Computed values

crystal & space group & system & method & remark & electron affinity [eV] & expt. \\
\hline
scandium telluride (Sc₂Te₃) & P2₁/m & (010) surface plane, 10.1 Å thin film & WC & - & 4.47 & - \\
Pb7S5Se2 & P-1 & (010) surface, 8.5 Å film & WC & - & 3.78 & - \\
HfTi₂SiO₈(100) surface & Cmm2 & 9.6 Å thin film & r2SCAN meta-GGA & - & 6.01 & - \\
magnesium tin oxide (MgSn₂O₃) & Pmm2 & two-dimensional crystal, 2 ML & HSE06+D3 & doubtful & 1.62 & - \\
manganese tantalum fluoride (MnTa₂F₁₂) & - & neutral Va_F (site 6 of 6) in a sheet, cell size N_atoms = 30 & DFT (PBEsol) & - & 4.27 & - \\
wurtzite CdSe(10-10) surface & P6₃mc & 14.9 Å thin film & r²SCAN+D4 & - & 4.52 & CdSe (P63mc): electron affinity = 4.95 eV (approximate value) \\
In₂AlNP₂(100) surface & Imm2 & 9.4 Å thin film & mTASK & - & 3.48 & - \\
CsNaTe & P4/nmm & (100) surface, 7.9 Å film & MVS & - & 1.37 & - \\